Li6 N8 Nb1 Sr4 Ta1 (C2)
functional: GGA-PBEsol
average Sr-site bond length (16 nearest neighbors): 3.057 Å